Calculated properties

formula & system & method & remark & abs(E$_{domain}$ 1 − E$_{domain}$ 2) of the defect [eV] \\
\hline
substitutional Al on the Hf site paired with one oxygen vacancy at the head-to-tail 90° (011) domain wall in Pca2₁ HfO$_{2}$ & a twin that exchanges b and c, by the operation (a,c,b), charge +1, defect at (0.5, 0, 0.5) and (0.25, -0.25, 0.75) of the non-polar parent's cell, 3-fold O site, one defect per 74 Å² of wall & r2SCAN+rVV10 & not checked against measurements; the periodic cell distorts the wall's potential step; uncorrected for its images' field, which can attract the wall & 0.958 \\
Si-for-Hf substitution at the (010)-plane 180° ferroelectric domain wall in o-phase (Pca2_1) Hf$_{0.5}$Zr$_{0.5}$O$_{2}$ & with the tetragonal pattern kept and the polar layers in register, cations ordered in planes that alternate along c, at -1% biaxial strain across the polar axis, charge 0, defect at (0, 0, 0) of the non-polar parent's cell, one defect per 53 Å² of wall & r2SCAN on r2SCAN+rVV10 geometries & not checked against measurements & 0.000 \\